DFT results

Be2I3Cl (C2) was studied in r²SCAN+rVV10, where its shear modulus equals 12 GPa and its Young's modulus equals 28 GPa.
Within DFT-r2SCAN, YNiGe3 (No. 65) is found to have a shear modulus of 68.7 GPa and a Young's modulus of 170 GPa.
YbCu2Si2 (No. 139) was studied in DFT-r2SCAN, where its shear modulus equals 68.3 GPa and its Young's modulus equals 170 GPa.
Be4AlS5 (I-4) was studied in DFT-r2SCAN, where its shear modulus equals 38 GPa and its Young's modulus equals 100 GPa.
Zr2Bi (Pmmn) was studied in DFT-PBE, where its shear modulus equals 14 GPa and its Young's modulus equals 41 GPa.
Within DFT-r2SCAN, Gd3Ag2Al7 (R-3m) is found to have a shear modulus of 61 GPa and a Young's modulus of 149 GPa.
FeSeS (No. 14) was studied in DFT-r2SCAN, where its shear modulus equals 116.1 GPa and its Young's modulus equals 272 GPa.
Within DFT-PBE, CrH2 (No. 225) is found to have a shear modulus of 89 GPa and a Young's modulus of 223 GPa.